Computed values

compound  symmetry  functional  calculated density [g/cm3]  energy above the convex hull of competing phases [meV/atom]  cohesive energy E_c [eV per atom]  density of states at the Fermi level [per eV per atom]
Ir2NbAl  I4/mmm  DFT (r2SCAN)  13.95  91  6.85  0.25